formula  system  method  remark  result
amorphous In-Zn mixed oxide with a molar In-to-Zn ratio of 5:1  In atom (bonded to 5 O; to 6 O without the defect; 3.64 Å from the defect) at an O vacancy holding two H (charge 0; as two H on metals; the missing O was bonded to 3 In; nearest metals In at 1.8 Å, In at 2.2 Å, In at 2.3 Å, In at 3.1 Å and In at 3.3 Å)  LAK on r2SCAN geometries  such values missed their lab check, which had only other elements; a learned potential made the glass; includes a lasting rearrangement of the glass  nuclear quadrupole interaction constant C_Q(¹¹⁵In) 202 MHz
amorphous In-Ga mixed oxide with a molar In-to-Ga ratio of 2:1  In atom (bonded to 5 O; to 6 O without the defect; 2.65 Å from the defect) at an O vacancy (charge +2; the missing O was bonded to 4 In; nearest metals In at 2.2 Å, In at 2.4 Å, In at 2.6 Å, In at 2.7 Å and In at 3.5 Å)  r²SCAN  such values missed their lab check, which had only other elements; a learned potential made the glass  nuclear quadrupole interaction constant C_Q(¹¹⁵In) -211 MHz; asymmetry ηQ of the quadrupole coupling tensor 0.72
In2O3 in the amorphous state  In atom (bonded to 6 O at 2.06 to 2.28 Å), defect-free, quenched sample 7  r²SCAN  such values missed their lab check, which had only other elements; a learned potential made the glass  nuclear quadrupole interaction constant C_Q(¹¹⁵In) -173 MHz; asymmetry ηQ of the quadrupole coupling tensor 0.53
amorphous In-Zn mixed oxide with a molar In-to-Zn ratio of 2:1  In atom (neighbours O at 2.07, 2.07, 2.08, 2.13 and 2.23 Å; nearest metal Zn at 3.25 Å; 2.8 Å from the defect) at interstitial H (charge +1; as a hydroxyl; nearest metals Zn at 2.3 Å, In at 2.6 Å, In at 2.7 Å, In at 2.8 Å and In at 3.0 Å)  LAK on r2SCAN geometries  such values missed their lab check, which had only other elements; a learned potential made the glass; the sign means little, as η is near 1  nuclear quadrupole interaction constant C_Q(¹¹⁵In) -193 MHz; asymmetry ηQ of the quadrupole coupling tensor 0.95